Computed values

At the RPA@r2SCAN level, Pt2CuAl (P2/m) shows a ΔHf of -0.5 eV atom⁻¹.